gas-phase insertion pathway from TiI4 + SiHCl to Ti(SiHClI)I3 | ωB97X-D3(BJ) | partial charge on the product's titanium atom (Hirshfeld scheme) 0.17 e | partial charge on the product's silicon atom (Hirshfeld scheme) 0.14 e